First-principles data

Formula; Symmetry; Theory; Theoretical band gap Eg [eV]
Sc4TaN5; I4/m, No. 87; hybrid DFT (HSE06); 0.00
CaTe3O8; C2/c, No. 15; hybrid DFT (HSE06); 3.64